K2NiF4-type Ca$_{2}$GeO$_{4}$ [I4/mmm] by DFT (r2SCAN) => energy above hull 99 meV/atom, cohesive energy 5.48 eV/atom, density 4.42 g/cm³; vs expt.: density 4.42 g/cm³ (K2NiF4 type, 298 K, X-ray density, X-ray powder diffraction)
monoclinic ZrO$_{2}$, O–Cl complex ($\mathrm{O_{i}}$–$\mathrm{Cl_{O}}$) by hybrid DFT (HSE06) (remark: Cl_O–O_i(+5) has rearranged away from the named sites; the host may rearrange around Cl_O–O_i(+5); Cl_O–O_i(+5) may not be converged; Cl_O–O_i(+3) has rearranged away from the named sites) => transition level above valence band (+5/+3) 0.35 eV, transition level below conduction band (+5/+3) 4.86 eV
CeReB$_{4}$ [Pbam], (211) surface, outermost layer 4 B, subsurface ReB$_{2}$ by DFT (r2SCAN) => surface energy 2.35 J/m²
baddeleyite-type HfO$_{2}$, H–F complex ($\mathrm{H_{i}}$–$\mathrm{F_{i}}$) by DFT (r2SCAN) (remark: F_i–H_i can rearrange into a lower defect; F_i can rearrange into a lower defect) => binding energy (positive if they attract) (F_i(-1) + H_i(+1) → F_i–H_i(0)) 0.68 eV, binding energy (positive if they attract) (F_i(-1) + H_i(-1) → F_i–H_i(-2)) -0.08 eV
MgHgO$_{2}$ [R$\bar{3}$m], H interstitial defect, chemical potential limit: equilibrium with host decomposition phases by r2SCAN with HSE06 band edges (remark: further charges may be stable) => formation energy with Fermi level at valence band top (charge +1) -0.71 eV
K$_{6}$MgO$_{4}$ [P6$_{3}$mc], (21$\bar{3}$0) surface, outermost layer K, subsurface K (out of KMgO), K, a half-occupied layer of O, a half-occupied layer of O, 2 K, a half-occupied layer of O, MgO (out of KMgO) and K by DFT (r2SCAN) (remark: The ionisation energy lies outside the usual range, so it may be wrong) => outer atoms move out from slab middle (K) -0.10 Å
LaPd$_{2}$Ga$_{2}$ [P4/nmm], Ga–Pd antisite pair, charge: 0 by DFT (r2SCAN) => energy to exchange two nearby atoms 0.72 eV
Ag2PtF6 [R-3], (0001) surface, ending in 3 F over Ag by r2SCAN+rVV10 => tensile surface stress averaged over directions 0.0 N/m
ZrSe$_{3}$ [P2$_{1}$/m], (10$\bar{1}$) surface, outermost layer Se, subsurface 2 Se, from the bulk band edges by hybrid DFT (HSE06) => electron affinity 4.49 eV
Sc$_{2}$(CN$_{2}$)$_{3}$ [R$\bar{3}$c], (10$\bar{1}$1) surface, outermost layer CN$_{2}$, subsurface N by DFT (r2SCAN) => surface energy 0.79 J/m²
CoSBr [Pmmn] by r2SCAN+rVV10 => exfoliation energy 17.5 meV/Å², exfoliation energy 43 meV/atom, layer ionisation energy 6.15 eV, layer electron affinity 5.81 eV
BiInS3 [Pnma], V on In's site, in the growth that favours it most by r2SCAN+rVV10 with HSE06 band edges => formation energy with Fermi level in mid gap 0.52 eV
Cu$_{2}$InAlTe$_{4}$ [I$\bar{4}$], (101) surface, outermost layer Te, subsurface In, from the bulk band edges by hybrid DFT (HSE06) => ionization energy 5.27 eV
Ca$_{2}$PtGe$_{3}$ [P6/mmm] by DFT (r2SCAN) => theoretical band gap with spin-orbit coupling 0.00 eV
Cu2MgSiTeSe3 [Cm], Se vacancy, site 2a at 0.89 0 0.74, in the growth that favours it most by r2SCAN with HSE06 band edges (remark: further charges may be stable) => formation energy with Fermi level at valence band top (charge +2) 1.46 eV, formation energy with Fermi level at valence band top (charge +1) 2.17 eV, formation energy with Fermi level at valence band top (charge 0) 2.09 eV
YGa$_{0.767}$Si$_{0.233}$ [Cmcm], random solid solution by DFT (r2SCAN) => volume 23.4 Å³ per atom
SrRuO3 [Pnma], dilute F solute on O's site by DFT (r2SCAN) (remark: with a chemical potential of -1.98 eV for the replaced atom) => heat of solution from its element -2.75 eV
K$_{3}$AuO [Pm$\bar{3}$m], (210) surface, outermost layer KAu, subsurface K$_{2}$O, from the bulk band edges by hybrid DFT (HSE06) => electron affinity 1.80 eV
GaGeO$_{3}$ [P$\bar{3}$1m], O vacancy by r2SCAN with HSE06 band edges => zero phonon line (electron capture at charge +1) 2.29 eV, relaxation energy (electron capture at charge +1) 1.08 eV, mean phonon energy (electron capture at charge +1) 49 meV, lower bound on the Huang Rhys factor (electron capture at charge +1) 21.8, classical barrier to nonradiative capture (electron capture at charge +1) 0.34 eV, emission peak if radiative (electron capture at charge +1) 1.21 eV
zinc-blende SiGe, C–As complex ($\mathrm{C_{Si}}$–$\mathrm{As_{Si}}$), ordered alloy structure by DFT (r2SCAN) (remark: As_Si–C_Si(+1) can rearrange into a lower defect) => lowest energy found relative to the nearest pair (charge +1, 5.55 Å apart) 0.03 eV
BiScO$_{3}$ [R3c], O vacancy, at the defect's most favorable μ limit by r2SCAN with HSE06 band edges (remark: further charges may be stable) => formation energy with Fermi level at valence band top (charge +2) -2.62 eV, formation energy with Fermi level at valence band top (charge +1) 0.14 eV, formation energy with Fermi level at valence band top (charge 0) 2.62 eV, formation energy with Fermi level at valence band top (charge -1) 6.18 eV, formation energy with Fermi level at valence band top (charge -2) 9.19 eV
CdInPSe [R3m], substitutional N impurity at the Se site by r2SCAN+rVV10 with HSE06 band edges => transition level above valence band (0/-1) 0.05 eV, transition level below conduction band (0/-1) 1.31 eV
wurtzite GaP [P63mc], Ga on P's site, in the growth that favours it most by r2SCAN with HSE06 band edges => formation energy with Fermi level in mid gap 1.54 eV
Zn$_{4}$P$_{6}$N$_{12}$S [I$\bar{4}$3m], substitutional C impurity at the N site, chemical potential limit: equilibrium with host decomposition phases by r2SCAN with HSE06 band edges => formation energy with Fermi level at valence band top (charge +1) 1.81 eV, formation energy with Fermi level at valence band top (charge 0) 2.34 eV, formation energy with Fermi level at valence band top (charge -1) 4.85 eV
ZrFe$_{6}$P$_{4}$ [P$\bar{6}$m2], (0001) surface, outermost layer Fe$_{3}$P$_{3}$, subsurface ZrFe$_{3}$P and, on the other side, outermost layer ZrFe$_{3}$P, subsurface Fe$_{3}$P$_{3}$ by DFT (r2SCAN) => mean surface energy 2.27 J/m², mean tensile surface stress averaged over directions -1.2 N/m
Sc2GeSe4 [Fd-3m], Ge on Se's site by r2SCAN+rVV10 with HSE06 band edges => transition level above valence band (+1/0) 0.08 eV, transition level below conduction band (+1/0) 1.17 eV, transition level above valence band (0/-1) 0.51 eV, transition level below conduction band (0/-1) 0.74 eV, transition level above valence band (-1/-2) 0.66 eV, transition level below conduction band (-1/-2) 0.59 eV
Na$_{6}$CdCl$_{8}$ [Fm$\bar{3}$m], substitutional O impurity at the Cl site, Wyckoff 24e, fractional coordinates (0.24, 0, 0), defect formation energy minimized over allowed chemical potentials by r2SCAN with HSE06 band edges => formation energy with Fermi level in mid gap 2.05 eV
NaSi [C2/c], Ga on Si's site, site 8f at 0.06 0.2 0.69, in the growth that favours it most by r2SCAN with HSE06 band edges => formation energy with Fermi level in mid gap 0.62 eV
LaNi$_{2}$Al$_{3}$ [Cmcm], (111) surface, outermost layer La, subsurface Ni by DFT (r2SCAN) => outer atoms move out from slab middle (La) -0.04 Å
half-Heusler ZrCoBi, self-trapped hole (STH) by DFT (r2SCAN) (remark: no self-trapped carrier was found) => trapping energy 0.00 eV
UTe₂I₂ [C2/m] by r2SCAN+rVV10 => layer electron affinity 4.75 eV, layer thickness between outermost nuclei 4.83 Å, layer spacing in the crystal 7.17 Å, shortest contact between layers 3.72 Å
Ba$_{2}$Bi$_{2}$O$_{5}$ [P2$_{1}$/c], (011) surface, outermost layer Bi, subsurface O, from the bulk band edges by hybrid DFT (HSE06) => ionization energy 4.47 eV